Calculated properties

an O vacancy holding one H in amorphous In-Zn oxide (In:Zn = 1:5); DD-PBE0 (remark: a learned potential made the glass; not checked against measurements; leaves out levels buried in the valence band; some of its traps are shallow in r2SCAN, and may ionise in a larger cell); site-to-site spread (SD) of the occupied defect Kohn-Sham eigenvalue, charge state -1: 0.37 eV
one H sitting in an O vacancy of amorphous Ga-Zn oxide having Ga:Zn = 2:1; HSE06 (remark: a learned potential made the glass; not checked against measurements; leaves out levels buried in the valence band; some of its traps are shallow in r2SCAN, and may ionise in a larger cell); site-to-site spread (SD) of the occupied defect Kohn-Sham eigenvalue, charge state -1: 0.37 eV
hydrogen-occupied oxygen vacancy (one H) in a-In-Ga-Zn-O, metal atomic ratio In:Ga:Zn = 4:2:3; r2SCAN (remark: a learned potential made the glass; not checked against measurements; leaves out levels buried in the valence band; some of its traps are shallow in r2SCAN, and may ionise in a larger cell); site-to-site spread (SD) of the occupied defect Kohn-Sham eigenvalue, charge state -1: 0.25 eV
O vacancy in amorphous In–Ga–Zn–O with a cation ratio In:Ga:Zn of 2:1:3; HSE06 (remark: a learned potential made the glass; probably too shallow; leaves out levels buried in the valence band; some of its traps are shallow in r2SCAN, and may ionise in a larger cell); site-to-site spread (SD) of the occupied defect Kohn-Sham eigenvalue, charge state 0: 0.40 eV